scalar-relativistic CCSD(T) gives a pair of neutral H and Hg atoms in vacuum (lowest-lying state found, central collision (b = 0), energy in the centre-of-mass frame) (remark: not checked against measurements) a r_min(E = 1 eV) of 1.332 Å, a r_min(E = 3 eV) of 1.193 Å, a r_min(E = 10 eV) of 0.989 Å, a r_min(E = 30 eV) of 0.778 Å, a r_min(E = 100 eV) of 0.556 Å and a r_min(E = 300 eV) of 0.3811 Å.
CCSD(T)//ωB97X-D3(BJ) predicts that gaseous SO2Cl2 (name: sulfuryl chloride) has an electron affinity E(optimized neutral) − E(optimized anion) of 2.67 eV.
PBEsol + Boltzmann transport with a constant relaxation time gives NiPdGe (P4/nmm, no. 129) (after r2SCAN structural relaxation) (remark: the same calculation in r2SCAN missed its lab check on Hall coefficients for a constant mean free path; the mean Hall coefficient's sign depends on the scattering that is assumed) an ordinary low-field Hall coefficient RH for B ∥ a at 295 K (negative for electrons) of 0.041 ×10⁻¹⁰ m³/C, a 295 K low-field ordinary Hall coefficient (B along c, electrons negative, holes positive) of 0.950 ×10⁻¹⁰ m³/C and a directional mean of the ordinary Hall coefficient for ωcτ ≪ 1 at 295 K (RH < 0 for electrons) of 0.344 ×10⁻¹⁰ m³/C.
r2SCAN predicts that oxygen interstitial migration in TiSi (Pnma, no. 62) (highest saddle point on the [010] migration path, O adjacent to 1 Si and 2 Ti) has a lower O vibrational frequency ħω normal to the jump path in a rigid host lattice of 67 meV and a ħω of O (stiffer of two modes perpendicular to the path, fixed host) of 95 meV.
PBEsol predicts that HfO2 in the polar orthorhombic Pca2₁ phase with Sr on 6.25% of the cation sublattice, layered by filling adjacent cation planes ⊥ b in turn, and charge-compensating vacancies on 3.12% of O sites (tetragonal-phase-mediated homogeneous ferroelectric switching, Hf30Sr2O62 supercell, zero external stress) (remark: not checked against measurements; the tetragonal structure is no minimum here, so the path may pass by others) has a polarization switching barrier of 91.8 meV per formula unit, an energy offset of the reversed-polarization state from the starting state, without dopant migration of 39.8 meV per formula unit and a spontaneous polarization Ps (half the switched charge along c) of 44.4 μC cm⁻².
r2SCAN-D4//ωB97X-D3(BJ) gives the gas-phase dissociative ionization e⁻ + MoCpH(CO)2 → MoH(CO)2⁺ + Cp + 2 e⁻ (remark: not checked against measurements; a ground state's spin is unsure) a reaction threshold energy from thermochemistry at 0 K of 11.74 eV.
HSE06 on r2SCAN geometries gives an O atom (bonded to 1 In and 3 Zn; 2.67 Å from the defect) at interstitial H (charge -1; as H on metal; nearest metals Zn at 1.8 Å, In at 1.9 Å, Ga at 2.7 Å, In at 3.2 Å and Ga at 3.2 Å) in amorphous 1:3:2 indium-gallium-zinc oxide (remark: such values missed their lab check; a learned potential made the glass; usually not the lowest form at this charge) a C_Q (e²qQ/h) of ¹⁷O of -2.60 MHz.
rev-vdW-DF2 predicts that CN adsorbed on N-precovered Ru(0001) with 3.9 N atoms per nm² (slab cell with a surface area of 1.02 nm²) (remark: the search may have missed a lower arrangement of the layer) has a total net Bader charge summed over the adsorbate atoms of -0.64 e, a work function change upon adsorption, ΔΦ of 0.20 eV and a highest adsorbate normal-mode frequency (harmonic approximation) of 1709 cm⁻¹.
PBE0-D3(BJ) on r2SCAN+rVV10 geometries predicts that the reaction Si-CH3 + HCl → Si-Cl + CH4 of one molecule with one Si-CH3 bond in a-SiC:H (42 at.% H, Si40C44H60) (at one 1.87 Å bond picked for a low transition state, with the attacked Si bonded to 1 H and 3 C, and the leaving C to 3 H and 1 Si at angles of 107°, 112° and 114° to the bond) (remark: the same calculation in r2SCAN+rVV10 missed its lab check on reaction energies; the glass is a bond-switching model) has a reaction energy (relative to the gas-phase molecule and pristine glass, by-product in the gas phase, negative if exothermic) of -1.19 eV.
ωB97X-V predicts that the transition state for the gas-phase ligand-exchange reaction Co(CH2CHCH2)(CO)3 + AlCl3 → CoCl(CO)3 + Al(CH2CHCH2)Cl2 (elementary reaction 1 of 2 in the spin-singlet route) has a distance between the Al and C atoms that become bonded in the reaction of 2.11 Å and a Mayer bond order of the new Al–C bond made by the reaction of 0.68.
ωB97M-V/SMD//B3LYP-D4 with no outer waters gives the aqueous equilibrium [SbF3(OH)]⁻ + HF ⇌ [SbF4(H2O)]⁻ (remark: not checked against measurements, and ωB97M-V/SMD's mean absolute error on binding constants is 8.1 log units) a base-10 logarithm of the equilibrium constant at 25 °C of 3.4 and a standard-state reaction Gibbs free energy (25 °C) of -19.1 kJ mol⁻¹.
r2SCAN (VASP) predicts that substitutional As on the Ge site at the I3 (T2) (0001) stacking fault in Ge (P6_3/mmc, no. 194) (in the q = +1 charge state) has a Bader charge on As at the site closest to the fault plane of -0.4 e, a distance from As on the site closest to the fault plane to its nearest Ge neighbor of 2.499 Å, an As off-site displacement (site nearest the fault plane) of 0.00 Å, a Q_Bader(As), far from the fault of -0.4 e, a shortest As–Ge bond length far from the fault of 2.498 Å and a distance of the As atom from its ideal site in the bulk-like region far from the fault of 0.00 Å.
optB86b-vdW gives the AbC/AcB structure of antiparallel (AP) bilayer PtSe2 (compressive normal stress of 8 GPa across the layers, letters run bottom to top, capital letters denote anions) (remark: not checked against measurements) an E_VBM − E_vac (top side) of -4.897 eV and an E_CBM w.r.t. the vacuum above the top surface of -4.614 eV.
r2SCAN+rVV10 predicts that the SiF4/Si(100) adsorption system, bare p(2×2) substrate with buckled dimers (molecular adsorption, coverage 0.85 nm⁻²) (remark: at best metastable, as a reacted form is lower in r2SCAN+rVV10) has a surface preparation energy (distortion to the adsorption geometry) of 0.00 eV, an energy cost of distorting the adsorbate from its free geometry to its adsorbed geometry of 0.00 eV, an interaction term of the adsorption energy, with adsorbate and surface in their deformed geometries of -0.32 eV, a nonlocal vdW term of the adsorption energy of -0.17 eV, a change in vibrational zero-point energy (ZPE) due to adsorption of 0.01 eV and a harmonic wavenumber of the highest-frequency adsorbate mode of 1023 cm⁻¹.
r2SCAN+rVV10 predicts that a surface Rh atom (bonded to 9 Rh, and to Al of the adsorbate; level with the adsorbate-free surface's top heavy atom) beside intact adsorbed AlMe2Cl on clean Rh(111) (adsorbed at a surface density of 1.01 × 10¹⁴ per cm²) (remark: partly dissociated, with a bond stretched by over 18%; at best metastable, as a reacted form is lower) has a shortest Rh–Rh bond length of 2.63 Å, a d_max(Rh–Rh) of 2.79 Å and a length of the Rh-Al bond to the adsorbed species of 2.46 Å.
r2SCAN-D4//ωB97X-D3(BJ) predicts that the pre-reaction complex of the gas-phase reaction Si(CH3)3(OCH3) + Si(OH)(OSiH3)3 → Si(CH3)3(OSi(OSiH3)3) + CH3OH (singlet; second reactant: a molecular model of a lone silanol; surface modeled: silica) (remark: not checked against measurements) has a H − H(separated reactants) at 298 K of -43.6 kJ mol⁻¹.